{"formula": "amorphous mixed oxide of indium, gallium and zinc in the atomic proportions 2:1:2", "case": "H on metal at an O vacancy holding two H (charge +2)", "xc": "LAK on r2SCAN geometries", "remark": "such values missed their lab check, which had only other elements; a learned potential made the glass; some sites aren't minima in HSE06; some sites include a lasting rearrangement of the glass", "size of the quadrupole coupling C_Q of ²H (mean over 7 sites) [MHz]": 0.057, "size of the quadrupole coupling C_Q of ²H (lowest of 7 sites) [MHz]": 0.031, "size of the quadrupole coupling C_Q of ²H (highest of 7 sites) [MHz]": 0.078, "scatter (1σ) of the size of the quadrupole coupling C_Q of ²H (over 7 sites) [MHz]": 0.018}
{"formula": "gaseous SiEt(OMe)2", "case": "name: ethyldimethoxosilicon", "xc": "binary-encounter-Bethe (BEB) theory on Hartree-Fock orbitals with an ωB97M-V threshold", "remark": "this method missed its lab check", "peak total electron-impact ionization cross section [Å²]": 16.8}
{"formula": "surface decomposition of SiBr4* to SiBr3* + Br* on the Si termination of Mo5Si3(110)", "xc": "harmonic transition-state theory on rev-vdW-DF2", "remark": "this method missed its lab check on barriers", "log10 of the forward rate constant in s⁻¹ (200 °C)": 10.5, "log10 of the forward rate constant in s⁻¹ (300 °C)": 11.0, "log10 of the forward rate constant in s⁻¹ (400 °C)": 11.3, "log10 of the backward rate constant in s⁻¹ (300 °C, per site at unit coverages)": -6.3, "log10 of the reaction probability per collision from the gas (300 °C)": -1.6}
{"formula": "amorphous mixed oxide of indium, gallium and zinc in the atomic proportions 3:2:1", "case": "O atom (neighbours Ga at 1.84 Å (which has 5 O), In at 2.03 Å (5 O), In at 2.15 Å (6 O)), undefected host, quenched structure no. 4, broadening width 1 eV, energies corrected to reproduce the experimental peak in ZnO", "xc": "LAK with a full core hole on r2SCAN geometries", "remark": "such values missed their lab check; a learned potential made the glass", "onset of the O K-edge absorption (where the cross-section reaches 0.25 Mb) [eV]": 532.14, "centroid of the O K-edge absorption (over 528 to 548 eV) [eV]": 538.42, "peak energy of the O K-edge absorption (1st of 2 peaks) [eV]": 534.0, "peak energy of the O K-edge absorption (2nd of 2 peaks) [eV]": 536.8}